HSE06 gives Ag on C's site in C (Fd-3m) (charge 0, spin 3/2, about Td symmetry, nucleus: C with 4 C at 1.49 to 1.56 Å, 2.58 Å from the atom with the most spin, mean of 12 alike) a ¹³C hyperfine tensor eigenvalue with the smallest absolute value of -4.25 MHz, a ¹³C hyperfine tensor eigenvalue with the second-largest absolute value of -5.47 MHz, a largest-magnitude principal value of the ¹³C hyperfine tensor of -6.36 MHz and a core-polarization contribution to the ¹³C isotropic hyperfine coupling constant of 0.45 MHz.